Calculated properties

We ran TASK on interstitial carbon near the 4H-SiC(11-20)/SiO2 interface (host: amorphous SiO2, depth from interface 1: 2.2 Å, coordination at charge +2: 1 O + 1 Si, at charge -2: 1 O + 2 Si) (remark: one site in one model; one charge is only metastable; includes a wider rearrangement of the stack; not converged with the cell's size; the same calculation in HSE06 missed its lab check) and found that its transition level above valence band of 4H-SiC (-1/-2) is 3.88 eV.